crystal	symmetry	system	experiment	theory	remark	result
hexagonal BaAlSi	P63/mmc	(0001) surface plane	-	r2SCAN+rVV10	-	γ_surf 0.98 J/m^2
rhombohedral Pb3Mg4TiO12	R3	-	-	r2SCAN+rVV10	-	average volume per atom 11.6 Å³/atom
TiN on nitride planes Al·Al·Al·Al·Al·Al·Al·Ga·Ga on GaN at −1% strain, In in channel plane 3	-	-	-	LDA	planes in order from the GaN	sheet density 12.3 10¹²/cm²; average ΦB 2.02 eV; smallest out-of-plane buckling of a nitride atomic layer 0.57 angstrom; 2DEG depth 5.58 angstrom; subband splitting energy 1.05 eV
monoclinic HfGeS4	P2/m	neutral S vacancy, S-rich regime	-	r2SCAN+rVV10	-	defect formation enthalpy ΔHf 1.73 eV
LiPd2CuH2	Cmmm	(021) surface	-	r2SCAN+rVV10	-	γ_surf 1.05 J/m^2
BiCuTe2	I-42d	-	BiCuTe2 (phase not stated): formation enthalpy = -61.3 kJ/mol (298 K, EMF)	a learned potential, on a structure that the potential relaxed and DFT didn't	-	volume after relaxation with a machine-learning interatomic potential instead of DFT 33.32 Å³/atom; MLIP formation energy (MLIP-relaxed structure, no DFT relaxation) -0.001 eV per atom; MLP-predicted formation energy with respect to competing phases for a structure relaxed by the MLP only, without DFT 157 meV/atom
monoclinic PbSi2O6	C2/c	(110) surface plane	-	r2SCAN+rVV10	-	ionisation energy I at the semilocal level 7.73 eV; semilocal EA 5.67 eV
tetragonal KIr2P2	I4/mmm	(001) surface plane	-	GGA-PBE	-	γ_surf 0.30 J/m^2
tetragonal ZrTiGe	I4/mmm	-	-	r2SCAN+rVV10	-	average volume per atom 18.1 Å³/atom
Hg2Zr3Te8	R-3m	-	-	r2SCAN+rVV10	-	average volume per atom 33.0 Å³/atom
rhombohedral TlYSe2	R-3m	H interstitial defect	-	r2SCAN+rVV10, against HSE06's band edges	-	position of the defect's donor level below E_CBM 1.47 eV; acceptor level of interstitial hydrogen above the valence-band maximum 0.29 eV; distance of the deepest charge transition level from the closer band edge 0.29 eV
Ir3In3B	P-62m	-	-	r²SCAN	-	heat of formation -0.30 eV per atom
scheelite-type CaMoO4	-	-	formation enthalpy = -1541.4 kJ/mol, or -2.6626 eV/atom (single crystal, 298 K)	r2SCAN+rVV10	-	heat of formation -2.79 eV per atom
ZIF(Zn) functionalized with CH3 at ligand site 2 and having N at sites 4 and 5	-	-	-	PBE-D3	-	bulk modulus 10.3 GPa; static dielectric constant (k value) 2.41; density 0.934 g/cm³
ErCo4B4	P42/nmc	-	-	r²SCAN	-	density 8.69 g/cm³; E_compound − E_competing phases -16 meV/atom; electronic density of states at the Fermi level N(EF) 0.35 per eV per atom
trigonal Na3TbICl5	P3c1	-	-	r2SCAN+rVV10	4f levels left out	calculated lowest direct bandgap 4.41 eV